First-principles data

* Au$_{2}$In (space group #36): DFT-r2SCAN DOS at the Fermi level 0.27 per eV per atom
* BaZn$_{3}$ (space group #194): DFT-r2SCAN DOS at the Fermi level 0.46 per eV per atom
* Ca2YPt3 (space group Cmmm): DFT-r2SCAN DOS at the Fermi level 0.38 per eV per atom
* ZrTiRu (space group Imma): DFT-r2SCAN DOS at the Fermi level 1.01 per eV per atom
* Ce$_{4}$CO$_{3}$ (space group #166): DFT-r2SCAN DOS at the Fermi level 0.65 per eV per atom
* Pd15ZnBi4 (space group P4/mmm): DFT-r2SCAN DOS at the Fermi level 0.44 per eV per atom
* LaAu$_{2}$GeSi (space group #107): DFT-r2SCAN DOS at the Fermi level 0.27 per eV per atom
* NiAs-type CuSn: DFT-r2SCAN DOS at the Fermi level 0.31 per eV per atom
* Y5ScIn6 (space group Immm): DFT-r2SCAN DOS at the Fermi level 0.51 per eV per atom
* TiNi$_{9}$Ge$_{2}$ (space group #123): DFT-r2SCAN DOS at the Fermi level 0.44 per eV per atom
* LaRhGa$_{4}$ (space group #63): DFT-r2SCAN DOS at the Fermi level 0.30 per eV per atom
* Pd5Pb3 (space group C2/c): DFT-r2SCAN DOS at the Fermi level 0.54 per eV per atom